{"compound": "Zn3Ta2O8", "space_group": "C2/c", "method": "DFT-r2SCAN", "shear modulus [GPa]": 45.8, "Young's modulus [GPa]": 123, "Poisson ratio": 0.35, "density [g/cm³]": 7.16, "hydrostatic bulk modulus [GPa]": 129, "universal anisotropy index": 0.96}
{"compound": "FeTaTe3", "space_group": "P21/m", "method": "DFT-HSE06", "mean electron effective mass [m_e]": 0.29}